Computed values

r2SCAN+rVV10 predicts that an amorphous HfO₂ surface with an initial OH density of 6.7 nm⁻², after uptake of 6.7 HCl nm⁻² (1.20 nm² cell) (remark: a rebuilt layer, which a real surface needn't reach; from a provisional projection; one patch of a glass that a learned potential made) has an initial-state average ICOHP of the back bonds to Hf left unbroken, for surface O that gains 1 added H neighbours of -4.21 eV and a bond-averaged ICOHP for intact back bonds from surface O with 1 added H to neighboring Hf, after modification of -2.93 eV.